Simulation summary

formula  space group  system  theory  remark  result  experimental value
rhombohedral Eu2Mn6Co8Ga3 intermetallic  R-3m, rhombohedral  -  PBE+U  -  lattice constant a 8.644 Å; lattice constant c 12.74 Å  -
monoclinic SnHgCu2S3Se  Cm, monoclinic  -  TPSS  doubtful: it includes the strain energy of another functional's geometry  formation energy -0.2 eV per atom  -
monoclinic ordered Pd2In0.5Ga2.5  Cm, monoclinic  -  SOGGA  -  computed band gap 0.0 eV  -
triclinic C6H10Cl4N4Sn  P-1, triclinic  at 2 GPa  HSE06+D3  -  volume 12 Å³ per atom  -
monoclinic ordered Ta0.5Nb1.5CoSi2  Cm, monoclinic  -  HSE06 hybrid DFT  -  density of states within about 0.2 eV of the Fermi level 0.418 states/eV per atom  -
orthorhombic CdSiAs2  Amm2, orthorhombic  -  PBEsol+D3(BJ)  doubtful: it includes the strain energy of another functional's geometry  formation energy 0.1 eV per atom  CdSiAs2 (I-42d): formation enthalpy = -74.5 kJ/mol
monoclinic C2N4O4S3  C2/c, monoclinic  at 4.5 GPa  DFT-LDA  -  mean electron effective mass 1.76 electron masses  -
rhombohedral Ag3GeF7  R3m, rhombohedral  +3% uniaxial strain along [11-20], other dimensions held  r2SCAN meta-GGA  doubtful  hole mass (harmonic mean over directions) 3.553 m_e  -
tetragonal Sr4CaHg intermetallic  P4/mmm, tetragonal  -  rev-vdW-DF2  -  density of states within about 0.2 eV of the Fermi level 1.167 states/eV per atom  -
Nb4Rh4As3P  Pm  -  HSE06 hybrid DFT  -  formation energy -0.9 eV per atom  -
CmCl3  P63/m  -  mTASK  -  net magnetic moment 1.8 μB per atom  -
monoclinic scandium manganese gallium carbide Sc2Mn2Ga2C  C2/m, monoclinic  at 5 GPa  r2SCAN meta-GGA  -  volume 14 Å³ per atom  -
Tl4CdHgSi2Se8  P-42m  on the lattice of Tl4CdHgSi2Te8  evGW0@r²SCAN  -  onset of strong absorption (10 per μm) 2.561 eV; reflectance at 589 nm 24.20 %; refractive index at 589 nm 2.937; refractive index at 193 nm 1.733; extinction coefficient at 193 nm 1.664  -
tetragonal FeCoNi2 intermetallic  I4/mmm, tetragonal  +2.4% biaxial strain in the (001) plane, other dimensions held  EAM (force field)  -  energy relative to the unstrained cell 12.70 meV/atom; mean in-plane stress, positive in tension 7.088 GPa  -
Na2SeO4  Cmcm  +1.5% uniaxial strain along [010]  r2SCAN meta-GGA  -  lattice constant a 5.880 Å; lattice constant b 9.331 Å; lattice constant c 7.024 Å; density 3.256 g/cm³; mean distance to the nearest neighbour 1.841 Å; shortest distance from O to its first shell of neighbours 1.644 Å  unstrained Na2SeO4 (orthorhombic, Fddd): density = 3.213 g/cm³ (290.55 K)
tetragonal lead cadmium sulfide Pb2CdS3  I4/mmm, tetragonal  +0.5% biaxial strain in the (110) plane  DSH  -  computed band gap 1.0 eV  -
rhombohedral bismuth aluminum oxide BiAlO3  R3m, rhombohedral  -  DFT (PBEsol)  -  computed smallest direct gap 2.861 eV  -
cubic Hf3Al intermetallic  Pm-3n, cubic  -  SG4  -  volume 20 Å³ per atom  -
FePd  Pm-3m  -  r2SCAN meta-GGA  not the ground state; doubtful: it includes the strain energy of another functional's geometry  formation energy 0.0 eV per atom  -
trigonal In2Ga7 intermetallic  P-31m, trigonal  -  vdW-DF-cx  doubtful: it includes the strain energy of another functional's geometry  formation energy 0.0 eV per atom  -
tetragonal tungsten manganese germanide WMn2Ge  P4/mmm, tetragonal  +1.5% biaxial strain in the (001) plane  r2SCAN meta-GGA  -  density of states within about 0.2 eV of the Fermi level 0.316 states/eV per atom; mean Fermi velocity 4.059 10⁵ m/s; energy relative to the unstrained cell 8.171 meV/atom; mean in-plane stress, positive in tension 6.994 GPa  -
face-centered cubic Ar  -  at 1.5 GPa  rVV10  doubtful  hole mass (harmonic mean over directions) 1.751 m_e  -
tetragonal HfCrPt6 intermetallic  P4/mmm, tetragonal  -  MACE-MPA-0 (machine-learned potential)  -  shear modulus (Hill average) 94.72 GPa; Young's modulus (Hill average) 250.3 GPa; elastic constant C11 335.7 GPa; elastic constant C12 184.1 GPa; elastic constant C13 184.2 GPa; elastic constant C33 327.3 GPa  -
triclinic C14H16N2S6  P-1, triclinic  at 4 GPa  HSE06+D3(BJ)  -  computed band gap 1.5 eV  -